Calculated properties

HSE predicts that NiPt2 (I4/mmm) has a theoretical bandgap of 0.00 eV.
HSE predicts that tetragonal In<sub>2</sub>CrBr<sub>4</sub> (I4/mmm) has a theoretical bandgap of 0.15 eV.